As on Si's site near the interface of SiO2 on Si(001) (model 3), 1.6 Å into the amorphous SiO2 from interface 2, at a site bonded to 4 O by DFT-HSE06 (remark: one site in one model) -> net spin moment (charge state +1) 0.00 μB, length of the As atom's shortest bond, to O (charge state +1) 1.750 Å, intrinsic atomic orbital (IAO) charge of the As atom (charge state +1) 1.34 e
N_O-F complex near the a-SiO2/a-InGaZnO4 interface, z = 6.5 Å into amorphous InGaZnO4, with z = 0 at interface 1 by DFT-HSE06 (remark: one site in one model; its depth differs with its charge) -> net spin moment (charge state 0) 0.00 μB